Calculated properties

Crystal, Space group, Case, Method, Work function [eV]
(110)-oriented ZrTiPd surface, "P4/mmm, No. 123", 9.0-Å-thick slab, PBEsol, 3.9
(100)-oriented BaRhPdSb₂ surface, "P4/nmm, No. 129", 4.7-Å-thick slab, HSE06, 3.4